Computed values

NbTeI in R3m by r²SCAN+rVV10 with independent particles and G0W0's gap (remark: on G0W0's gap) => photovoltaic efficiency limit for an absorber thickness of 500 nm 18.1 %